DFT results

| Crystal | Case | Method | Remark | dNN of In [Å] |
|---|---|---|---|---|
| an extra In atom in amorphous La2Si2O7 | charge +3, mean over cells' lowest sites | r2SCAN meta-GGA | this method missed its lab check; a learned potential made the glass | 2.04 |